Calculated properties

crystal & case & functional & remark & result \\
\hline
Si(110) slab with H atoms on the remaining surface sites & band of the Si-H stretch of SiH bonded to three Si (one mode per cell) at the reacting site after the step NH3(g) → NH2* + H* (at two bonded surface atoms (bare Si and bare Si)), 1.3 nm² cell & rev-vdW-DF2 & not checked against measurements; the product may have lower forms & IIR per cell (E ⊥ surface) 8.8 km/mol \\
OH-terminated α-cristobalite SiO2(101) with 4.9 single Si-OH groups per nm² & band of the antisymmetric C-H stretch of CH3 bonded to N (the 3rd highest in wavenumber of 3 such; 2 modes per cell) at the reacting site after the step O-H* + Mo(NtBu)2(NMe2)2 → O-Mo(NtBu)2(NMe2)* + HNMe2, 1.6 nm² cell & DFT (PBEsol) & not checked against measurements; the product may have lower forms; rough, from few k-points & infrared band strength per cell, summed over the two in-plane axes 12 km/mol \\